DFT results

According to r2SCAN+rVV10, P42/nmc tetragonal ZrO$_2$ containing 9.38% cerium on the metal sites (relaxed lattice parameters and positions (zero stress), one Zr$_{29}$Ce$_3$O$_{64}$ SQS, no configurational averaging) (remark: this method missed its lab check) has a mean static permittivity (at fixed strain) of 45.2, a lowest principal static permittivity (at fixed strain) of 20.5, a middle principal static permittivity (at fixed strain) of 55.3 and a highest principal static permittivity (at fixed strain) of 59.8. At the LDA level, Hf$_{0.5}$Zr$_{0.5}$O$_2$:Ca,W (6.25 and 6.25 cat%, respectively) in the monoclinic P21/c phase (relaxed lattice parameters and positions (zero stress), one Hf$_{14}$Zr$_{14}$Ca$_2$W$_2$O$_{64}$ SQS, no configurational averaging) shows a mean static permittivity (at fixed strain) of 19.5, a lowest principal static permittivity (at fixed strain) of 15.9, a middle principal static permittivity (at fixed strain) of 20.5 and a highest principal static permittivity (at fixed strain) of 22.1. At the LDA level, an anatase TiO$_2$/SnO$_2$ (001) superlattice (1 and 1 cation planes in turn, stress-free, space group I-4m2, the ideal anatase cell's axes a ≤ b, single domain at 0 K and fixed strain) (remark: the same calculation in r2SCAN+rVV10 missed its lab check) shows a mean static permittivity of 35.3, a static permittivity normal to the layers of 13.3, a static permittivity along a of 46.3, a static permittivity along b of 46.3 and a static permittivity along c of 13.3. According to PBEsol, CaHfO$_3$ crystallized in a perovskite lattice ((001) film coherently strained by +1% in plane, P21/m, pseudocubic frame with a ≤ b, monodomain at 0 K and fixed strain) (remark: not checked against measurements) has a mean static permittivity of 35.3, a static permittivity normal to the film of 24.5, a static permittivity along a of 29.7, a static permittivity along b of 51.8 and a static permittivity along c of 24.5. According to r2SCAN+rVV10 with PBEsol's Born charges and ε∞, a (100)-oriented TiO$_2$/HfO$_2$ superlattice in the rutile structure (2 and 1 cation planes in turn, stress-free, space group Pnn2, the ideal rutile cell's axes, single domain at 0 K and fixed strain) (remark: this method missed its lab check; the rutile cell can't hold a distortion that may lower it; the cell is polar, so this may be a frozen ferroelectric's response; undoped rutile TiO2 comes out much too soft) has a mean static permittivity of 58.8, a static permittivity normal to the layers of 51.0, a static permittivity along a of 51.0, a static permittivity along b of 57.5 and a static permittivity along c of 68.1. According to LDA, the monoclinic polymorph of Hf$_{0.5}$Zr$_{0.5}$O$_2$ (space group P21/c) (polar-phase (011) in-plane lattice, ε$_∥$ = -1%, this phase in its lowest-energy epitaxial orientation, single quasirandom Hf$_{16}$Zr$_{16}$O$_{64}$ supercell) (remark: not checked against measurements) has a mean static permittivity (at fixed strain) of 21.2, a static permittivity normal to the film (at fixed strain, with its long axis at about 45° to the film's normal, its twofold axis in the film's plane and the normal within its acute angle) of 18.7, a mean optical permittivity of 5.13, a lowest principal static permittivity (at fixed strain) of 16.2, a middle principal static permittivity (at fixed strain) of 22.0 and a highest principal static permittivity (at fixed strain) of 25.6. According to PBEsol, O-deficient orthorhombic Pca2_1 Hf$_{0.5}$Zr$_{0.5}$O$_2$ with uncompensated vacancies on 1.56% of the O sites (film orientation (001), +2% biaxial strain, Hf$_{16}$Zr$_{16}$O$_{63}$ simulation cell, one quasi-random structure) (remark: not checked against measurements) has a mean static permittivity (at fixed strain) of 26.7, a static permittivity normal to the film (at fixed strain) of 26.6, a mean optical permittivity of 5.56, a static permittivity along the long axis a (at fixed strain) of 22.9, a static permittivity along b (at fixed strain) of 30.5 and a static permittivity along the polar axis c (at fixed strain) of 26.6. According to PBEsol, Ge-doped m-Hf$_{0.5}$Zr$_{0.5}$O$_2$ (space group P21/c), 3.12 cat.% Ge, with uncompensated O vacancies at 3.12% of O sites (relaxed lattice parameters and positions (zero stress), one Zr$_{16}$Hf$_{15}$GeO$_{62}$ SQS, no configurational averaging) (remark: not checked against measurements) has a mean static permittivity (at fixed strain) of 19.6, a mean optical permittivity of 5.31, a lowest principal static permittivity (at fixed strain) of 16.1, a middle principal static permittivity (at fixed strain) of 20.1 and a highest principal static permittivity (at fixed strain) of 22.6. At the PBEsol level, S-substituted anatase TiO$_2$ (1 S on O sites per 8 formula units) (stress-free, space group P1, the ideal anatase cell's axes a ≤ b, single domain at 0 K and fixed strain) (remark: the same calculation in r2SCAN+rVV10 missed its lab check; functionals give different space groups; the cell is polar, so this may be a frozen ferroelectric's response) shows a mean static permittivity of 56.4, a static permittivity along a of 46.7, a static permittivity along b of 87.8 and a static permittivity along c of 34.7. At the r2SCAN+rVV10 level, P42/nmc tetragonal Hf$_{0.5}$Zr$_{0.5}$O$_2$ containing 6.25% silicon on the metal sites (relaxed lattice parameters and positions (zero stress), one Hf$_{15}$Zr$_{15}$Si$_2$O$_{64}$ SQS, no configurational averaging) (remark: this method missed its lab check; the tetragonal cell is distorted, and is tetragonal only on average; the cell is held, and may deform if free; functionals disagree widely) shows a mean static permittivity (at fixed strain) of 53.0, a lowest principal static permittivity (at fixed strain) of 19.6, a middle principal static permittivity (at fixed strain) of 48.2 and a highest principal static permittivity (at fixed strain) of 91.1. According to PBEsol, tetragonal (P42/nmc) HfO2 with Sr on 3.12% of the cation sites and compensating vacancies on 1.56% of the O sites (clamped to the polar phase's (111) plane at +1% biaxial strain, in its own lowest orientation, one quasi-random Hf31SrO63 cell) (remark: the same calculation in r2SCAN+rVV10 missed its lab check; the tetragonal cell is distorted, and is tetragonal only on average) has a mean static permittivity (at fixed strain) of 27.9, a static permittivity normal to the film (at fixed strain, with its fourfold axis at about 55° to the film's normal) of 24.6, a lowest principal static permittivity (at fixed strain) of 21.9, a middle principal static permittivity (at fixed strain) of 26.8 and a highest principal static permittivity (at fixed strain) of 34.8. According to LDA, titanium-doped HfO$_2$ in the polar Pca2_1 phase, Ti on 12.5% of cation sites (film orientation (001), +2% biaxial strain, Hf$_{28}$Ti$_4$O$_{64}$ simulation cell, one quasi-random structure) (remark: not checked against measurements) has a mean static permittivity (at fixed strain) of 28.5, a static permittivity normal to the film (at fixed strain) of 29.1, a mean optical permittivity of 5.44, a static permittivity along the long axis a (at fixed strain) of 23.2, a static permittivity along b (at fixed strain) of 33.3 and a static permittivity along the polar axis c (at fixed strain) of 29.1. According to r2SCAN+rVV10 with PBEsol's Born charges and ε∞, perovskite SrSnO3 ((110) film at -2% biaxial strain, space group Pnma, pseudocubic axes a ≤ b, single domain at 0 K and fixed strain) (remark: not checked against measurements) has a mean static permittivity of 14.2, a static permittivity normal to the film of 15.9, a static permittivity along a of 14.6, a static permittivity along b of 14.6 and a static permittivity along c of 13.4. According to r²SCAN, tetragonal (P42/nmc) ZrO2 with Be on 3.12% of the cation sites and compensating vacancies on 1.56% of the O sites (stress-free, one quasi-random Zr31BeO63 cell) (remark: the same calculation in r2SCAN+rVV10 missed its lab check; the cell is held, and may deform if free) has a mean static permittivity (at fixed strain) of 47.6, a lowest principal static permittivity (at fixed strain) of 19.7, a middle principal static permittivity (at fixed strain) of 58.1 and a highest principal static permittivity (at fixed strain) of 65.1. At the r²SCAN level, Ca-doped tetragonal (P42/nmc) HfO$_2$ with Ca on 3.12% of cation sites and compensating vacancies on 1.56% of O sites (polar-phase (111) in-plane lattice, ε$_∥$ = +3%, this phase in its lowest-energy epitaxial orientation, single quasirandom Hf$_{31}$CaO$_{63}$ supercell) (remark: the same calculation in r2SCAN+rVV10 missed its lab check; the tetragonal cell is distorted, and is tetragonal only on average) shows a mean static permittivity (at fixed strain) of 26.1, a static permittivity normal to the film (at fixed strain, with its fourfold axis at about 55° to the film's normal) of 22.8, a lowest principal static permittivity (at fixed strain) of 21.3, a middle principal static permittivity (at fixed strain) of 25.8 and a highest principal static permittivity (at fixed strain) of 31.3. According to r²SCAN, ZrO$_2$, tetragonal, S.G. P42/nmc, N on 3.12% of anion sites, compensating O vacancies on 1.56% of O sites (Zr$_{32}$O$_{61}$N$_2$ cell at its equilibrium lattice parameters) (remark: the same calculation in r2SCAN+rVV10 missed its lab check) has a mean static permittivity (at fixed strain) of 50.0, a lowest principal static permittivity (at fixed strain) of 19.7, a middle principal static permittivity (at fixed strain) of 63.3 and a highest principal static permittivity (at fixed strain) of 67.1. According to r²SCAN, calcium-doped ZrO$_2$, monoclinic P21/c polymorph, 3.12% cation-site substitution, 1.56% of O sites vacant as compensation (polar-phase (001) in-plane lattice, ε$_∥$ = +1%, this phase in its lowest-energy epitaxial orientation, single quasirandom Zr$_{31}$CaO$_{63}$ supercell) (remark: not checked against measurements) has a mean static permittivity (at fixed strain) of 20.8, a static permittivity normal to the film (at fixed strain, with its long axis along the film's normal and its twofold axis in the film's plane) of 17.4, a mean optical permittivity of 4.81, a lowest principal static permittivity (at fixed strain) of 17.1, a middle principal static permittivity (at fixed strain) of 22.6 and a highest principal static permittivity (at fixed strain) of 22.9. At the PBEsol level, monoclinic (P21/c) HfO2 with Mn on 9.38% of the cation sites and compensating vacancies on 4.69% of the O sites (stress-free, one quasi-random Hf29Mn3O61 cell) shows a mean static permittivity (at fixed strain) of 17.8, a lowest principal static permittivity (at fixed strain) of 15.6, a middle principal static permittivity (at fixed strain) of 18.5 and a highest principal static permittivity (at fixed strain) of 19.1. According to LDA, Al-doped tetragonal (P42/nmc) Hf$_{0.5}$Zr$_{0.5}$O$_2$ with Al on 6.25% of cation sites and compensating vacancies on 1.56% of O sites (relaxed lattice parameters and positions (zero stress), one Hf$_{15}$Zr$_{15}$Al$_2$O$_{63}$ SQS, no configurational averaging) (remark: the same calculation in r2SCAN+rVV10 missed its lab check; the cell is held, and may deform if free; linear only in small fields; functionals disagree widely) has a mean static permittivity (at fixed strain) of 41.6, a lowest principal static permittivity (at fixed strain) of 20.2, a middle principal static permittivity (at fixed strain) of 45.3 and a highest principal static permittivity (at fixed strain) of 59.2. At the r²SCAN level, polar orthorhombic (Pca21) Hf0.5Zr0.5O2 with Gd on 6.25% of the cation sites and compensating vacancies on 1.56% of the O sites ((001) film at 0% biaxial strain, one quasi-random Hf15Zr15Gd2O63 cell) (remark: not checked against measurements) shows a mean static permittivity (at fixed strain) of 23.8, a static permittivity normal to the film (at fixed strain) of 25.6, a mean optical permittivity of 4.81, a static permittivity along the long axis a (at fixed strain) of 20.5, a static permittivity along b (at fixed strain) of 25.3 and a static permittivity along the polar axis c (at fixed strain) of 25.6. At the r2SCAN+rVV10 with PBEsol's Born charges and ε∞ level, rutile TiO$_2$ with 2 Ti replaced by Y and 1 by Mo in a supercell of 8 formula units (lowest-energy ordering found, stress-free Imm2 structure, ideal rutile setting with a ≤ b, clamped single-domain response at 0 K) (remark: this method missed its lab check; the cell is polar, so this may be a frozen ferroelectric's response; undoped rutile TiO2 comes out much too soft) shows a mean static permittivity of 38.2, a static permittivity along a of 40.8, a static permittivity along b of 40.8 and a static permittivity along c of 33.2. At the r2SCAN+rVV10 level, monoclinic (P21/c) ZrO2 (clamped to the polar phase's (111) plane at -1% biaxial strain, in its own lowest orientation) (remark: not checked against measurements; the monoclinic phase is strongly distorted) shows a mean static permittivity (at fixed strain) of 23.9, a static permittivity normal to the film (at fixed strain, with its long axis at about 55° to the film's normal, its twofold axis at about 55° to the film's normal and the normal within its acute angle) of 22.0, a mean optical permittivity of 4.87, a lowest principal static permittivity (at fixed strain) of 16.8, a middle principal static permittivity (at fixed strain) of 23.3 and a highest principal static permittivity (at fixed strain) of 31.6. According to HSE06, monoclinic (P21/c) Hf0.5Zr0.5O2 with La on 3.12% of the cation sites, Al on 3.12% of the cation sites and compensating vacancies on 1.56% of the O sites (stress-free, one quasi-random Hf15Zr15LaAlO63 cell) has a mean static permittivity (at fixed strain) of 19.0, a lowest principal static permittivity (at fixed strain) of 16.4, a middle principal static permittivity (at fixed strain) of 19.9 and a highest principal static permittivity (at fixed strain) of 20.7. According to r2SCAN+rVV10, germanium-doped Hf$_{0.5}$Zr$_{0.5}$O$_2$ in the polar Pca2_1 phase, Ge on 9.38% of cation sites (relaxed lattice parameters and positions (zero stress), one Zr$_{15}$Hf$_{14}$Ge$_3$O$_{64}$ SQS, no configurational averaging) has a mean static permittivity (at fixed strain) of 26.3, a static permittivity along the long axis a (at fixed strain) of 19.4, a static permittivity along b (at fixed strain) of 29.1 and a static permittivity along the polar axis c (at fixed strain) of 30.5.